Computed values

FeSc(AsO4)2 (space group I-4m2) (temperature: 600 K) was studied in r2SCAN+U, where its median free path (heat carriers) equals 2.0 nm, its median speed (heat carriers) equals 2.9 km/s and its median lifetime (heat carriers) equals 0.68 ps.